Calculated properties

tetragonal ordered PtSe0.25S0.75 in I-42m, #121 was studied in HSE, where its E_mix (ref. PtS and PtSe, both P42/mmc) equals 16.59 meV per atom.